Calculated properties

We ran RPBE//r2SCAN+rVV10 on the etch step (*O)SiF3 + HCl(g) → *OH + SiClF3(g) (HCl breaking the last Si-O back bond; once the site has reacted with 2 HF) on α-cristobalite SiO₂(101) with 4.9 NH₂ per 100 Å² (1.63 nm² cell) (remark: not checked against measurements; a proton is already shared or passed in the adsorbed state; the surface is metastable, as it has a lower form) and found that its energy change on adsorption of the intact reactant (negative if bound) is -0.39 eV.